Computed values

| crystal | space group | case | method | electronic density of states near the Fermi level (within about 0.4 eV) [states/eV per atom] |
|---|---|---|---|---|
| NbSe2 | #194 | point defect Lu_Nb (site 2 of 2), sublattice concentration 1/12 | r2SCAN+D3(BJ) | 0.569 |
| CHf2Zn | #194 | - | DFT-PBEsol | 0.598 |
| A15 IrTi3 | - | - | r2SCAN+SOC | 1.221 |
| WC-type CMo | - | point defect Zn_Mo, sublattice concentration 1/18 | DFT-HSE06 | 0.182 |